{"compound": "tetragonal F6FeNa", "space_group": "P42nm, no. 102", "method": "r²SCAN+U", "Fe–F nearest-neighbor distance [Å]": 1.75, "Na–F nearest-neighbor distance [Å]": 2.24}
{"compound": "cubic Cd2O4Ti", "space_group": "Fd-3m, no. 227", "method": "DFT (r2SCAN)", "Ti–O nearest-neighbor distance [Å]": 1.84, "Cd–O nearest-neighbor distance [Å]": 2.31}